## ZnAl2HfN4 in I-42m
PBEsol results
remark: without LO-TO splitting
highest phonon wavenumber at q = 0 (without LO–TO splitting): 736 cm-1

## Ba4Tl3InBi2As2 in Cm
MACE-MPA-0+D3(BJ) (machine-learned potential) results
V/N: 36.0 Å³/atom

## Ir<sub>3</sub>In in I4/mmm, No. 139
PET-OMAD-S (machine-learned potential) results
single-crystal elastic constant C44: 181.4 GPa
Poisson's ratio from the Hill-averaged bulk and shear moduli: 0.311
longitudinal wave velocity of the polycrystalline aggregate: 5.257 km/s
polycrystalline shear wave velocity: 2.751 km/s
θ<sub>D</sub> from the mean sound velocity: 370.4 K

## T′-lanthanum cuprate in I4/mmm, No. 139, +2% biaxial strain in the (001) plane, other dimensions held
PBEsol results
calculated E<sub>g</sub>: 0.00 eV